Calculated properties

MgTiN2 (Pnma), (010) face by r2SCAN (remark: on (010), C next to Ti, H to N and Ti) -> r2SCAN activation energy for CH4 dissociation from the gas phase 1.27 eV, CH4 dissociation barrier relative to the adsorbed molecule at the r2SCAN level 1.37 eV, r2SCAN transition-state energy for CH4 dissociation 1.27 eV